Calculated properties

## amorphous SiO2 with 4.1 OH per nm², band of the O-H stretch of OH bonded to Si (2 modes per cell) at the reacting site before the step O-H* + SiMe3(OEt) → O-SiMe2(OEt)* + CH4, 1.5 nm² cell
rev-vdW-DF2 results
remark: not checked against measurements; one small patch, and a learned potential made the glass
infrared intensity (per cell, field normal to the surface): 60 km/mol

## β-phase Si₃N₄ (0001) surface with areal densities of 6.0 NH₂/nm² and 6.0 NH/nm², band of the antisymmetric N-H stretch of weakly hydrogen-bonded NH2 bonded to Si (one mode per cell) at the reacting site after the step N-H* + Ru(EtCp)(dmpd) → N-Ru(EtCp)* + Hdmpd (dmpd = 2,4-dimethylpentadienyl), 1.5 nm² cell
r2SCAN+rVV10 results
remark: not checked against measurements; the product may have lower forms
infrared intensity (per cell, field normal to the surface): 10 km/mol